First-principles data

a free-standing (010) film of 6 cation layers cut from monoclinic (P21/c) ZrO2 (with 4 H2O taken up on each face per 27 Å² cell) was studied in r2SCAN+rVV10 (remark: not checked against measurements), where its effective coordination number in cation layer 1 (counted from the surface, mean of both faces) equals 6.8, its effective coordination number in cation layer 2 (counted from the surface, mean of both faces) equals 6.7 and its effective coordination number in cation layer 3 (counted from the surface, mean of both faces) equals 6.7.

an unsupported (-111) nanosheet comprising 5 cationic layers of m-Hf₀.₅Zr₀.₅O₂ (P21/c) (Hf and Zr planes interleaved one by one, +3% applied biaxial strain, both faces bare) was studied in r2SCAN+rVV10 (remark: not checked against measurements), where its effective coordination number in cation layer 1 (counted from the surface, mean of both faces) equals 5.6, its effective coordination number in cation layer 2 (counted from the surface, mean of both faces) equals 6.6 and its effective coordination number in cation layer 3 (counted from the surface, mean of both faces) equals 6.5.

Within r2SCAN+rVV10, a freestanding (110)-oriented HfO₂ thin film 8 cation layers thick, cut from the ferroelectric orthorhombic Pca2_1 phase (c-axis polarization, 3 H₂O added to each side of the slab, in-plane cell area 36 Å²) (remark: not checked against measurements) is found to have an effective coordination number in cation layer 1 (counted from the surface, mean of both faces) of 6.7, an effective coordination number in cation layer 2 (counted from the surface, mean of both faces) of 6.6, an effective coordination number in cation layer 3 (counted from the surface, mean of both faces) of 6.8 and an effective coordination number in cation layer 4 (counted from the surface, mean of both faces) of 6.8.